Computed values

monoclinic ZrCdCa15Si7O32 (space group Pm) by a learned potential, on a structure that the potential relaxed and DFT didn't => volume by a learned potential, on a structure that it relaxed and DFT didn't 13.67 Å³ per atom, formation energy by a learned potential, on a structure that it relaxed and DFT didn't -3.348 eV per atom, energy above rivals by a learned potential, on a structure that it relaxed and DFT didn't 47 meV per atom
Cs2CuAlCl5F (space group P-1) by DFT-HSE06 => computed least direct gap 4.88 eV, computed band gap with spin-orbit coupling 4.78 eV, density 2.46 g/cm³, energy above competing phases 26 meV/atom
hexagonal Ga2SrBa3Sb2O12 (space group P63mc) by DFT-r2SCAN => net moment 0.00 μB per atom
rhombohedral SnMg2Se2I2 (space group R-3m) by G0W0 with spin-orbit coupling => computed band gap 2.13 eV
triclinic Mg19AgGe20N40 (space group P1) by DFT-r2SCAN => density 4.54 g/cm³, energy above competing phases 33 meV/atom, cohesive energy 4.48 eV/atom
BaSrGeO4 (space group Pnma) by DFT-r2SCAN => energy of formation -2.74 eV per atom
triclinic Al4CuBiAg2O12 (space group P-1) by DFT-r2SCAN => bulk modulus 212 GPa
hexagonal magnesium (space group P-6m2) by r2SCAN+rVV10 => net moment 0.00 μB per atom
CsMo2O6 (space group Cmmm) by DFT-r2SCAN => net moment 0.00 μB per atom
Sr3GdSn12O15N (space group P3) by DFT-r2SCAN (remark: the magnetic order is undecided) => net moment 0.22 μB per atom
monoclinic NiMo (space group P21/m) by DFT-r2SCAN => energy of formation 0.00 eV per atom
tetragonal Al4Cu9Ra (space group I4/mcm) by DFT-r2SCAN => density 7.13 g/cm³, energy above competing phases 31 meV/atom, cohesive energy 3.82 eV/atom, states at Fermi level 0.40 per eV per atom